Computed values

Q: What does HSE06 on r²SCAN geometries give for a Ga atom (bonded to 4 O; 3.01 Å from the defect) at an O vacancy (charge +2; the missing O was bonded to 3 Ga; nearest metals Ga at 1.5 Å, Ga at 2.0 Å, Ga at 2.8 Å, Ga at 3.0 Å and Ga at 3.4 Å) in amorphous Ga-Zn oxide (Ga:Zn = 5:1) (remark: such values missed their lab check; a learned potential made the glass)?
A: The quadrupole coupling C_Q of ⁷¹Ga is -23.5 MHz.